DFT results

Formula  Symmetry  Case  Theory  Remark  Result
WRh$_{2}$Co  -  (100)-cut slab, ~8 Å slab cut parallel to the {0001} planes of the hexagonal parent structure  HSE06  -  mean density of states in a window of roughly ±0.2 eV centred on E$_{F}$ 0.346 states/eV per atom; near-E$_{F}$ spin polarization -20.72 %; largest single-site spin moment (m$_{max}$) 2.012 Bohr magnetons
LiCo6Ge6  P6/mmm  (10-11) surface, 11.2 Å film  PBEsol  -  mean density of states in a window of roughly ±0.2 eV centred on E$_{F}$ 0.698 states/eV per atom
monoclinic Ca$_{2}$Mg$_{3}$Au$_{2}$Ga  Cm, monoclinic  (010) face, 4.4 Å thin film  HSE06  doubtful  mean density of states in a window of roughly ±0.2 eV centred on E$_{F}$ 0.655 states/eV per atom
rhombohedral Ir$_{2}$CoAl$_{4}$  R$\bar{3}$m, rhombohedral  -  r²SCAN  -  mean density of states in a window of roughly ±0.2 eV centred on E$_{F}$ 0.517 states/eV per atom
tetragonal WPd$_{3}$  I4/mmm, tetragonal  (100) face, 5.8 Å thin film  HSE06  -  mean density of states in a window of roughly ±0.2 eV centred on E$_{F}$ 0.444 states/eV per atom
orthorhombic Sc$_{3}$Mn$_{2}$PdGe$_{3}$  Amm2, orthorhombic  (010) face, 16.9 Å thin film  HSE03  not the ground state  mean density of states in a window of roughly ±0.2 eV centred on E$_{F}$ 0.373 states/eV per atom; near-E$_{F}$ spin polarization 13.52 %; largest single-site spin moment (m$_{max}$) 4.123 Bohr magnetons
Ti2Ta2Zn  Fmmm  -  r2SCAN+SOC  -  mean density of states in a window of roughly ±0.2 eV centred on E$_{F}$ 1.218 states/eV per atom
hexagonal Ca$_{3}$IrAl$_{3}$Si$_{2}$  P$\bar{6}$2m, hexagonal  -  r²SCAN  doubtful  mean density of states in a window of roughly ±0.2 eV centred on E$_{F}$ 0.656 states/eV per atom